| Crystal | Symmetry | System | Theory | Remark | Result |
|---|---|---|---|---|---|
| Sc$_4$Fe$_2$InAl | Pmmm | - | PET-OMat-S (machine-learned potential) | without LO-TO splitting | highest zone-center phonon frequency 308 cm⁻¹ |
| CuMnSb | I$\bar{4}$m2 | uniaxial strain ∥ [001]: -1% | DFT-PBEsol | - | lattice constant a 4.259 Å; lattice constant c 5.879 Å; density 7.483 g/cm³; mean distance to the nearest neighbour 2.587 Å; shortest distance from Sb to its first shell of neighbours 2.587 Å; longest distance from Sb to its first shell of neighbours 2.587 Å |
| ZrTiN2 | P4/mmm | +2.4% biaxial strain in the (001) plane, other dimensions held | MACE-MPA-0 (machine-learned potential) | - | energy relative to the unstrained cell 22.99 meV/atom; mean in-plane stress, positive in tension 13.02 GPa |
| BaMnPb2 | I4/mmm | - | PET-OMat-S (machine-learned potential) | - | volume 33.8 Å³ per atom |